First-principles data

Q: What does ωB97X-D3(BJ) give for gaseous BH2(OH)⁺ (doublet, cation of: hydroxyborane)?
A: The highest Hirshfeld spin population on one lone H on the central B is 0.29 and the Hirshfeld spin population on the hydroxo ligand is 0.20.

Q: What does ωB97X-D3(BJ) give for gaseous BH3(NMe3)⁺ (doublet, cation of: trihydrido(trimethylamine)boron)?
A: The highest Hirshfeld spin population on one lone H on the central B is 0.23 and the Hirshfeld spin population on the trimethylamine ligand is 0.09.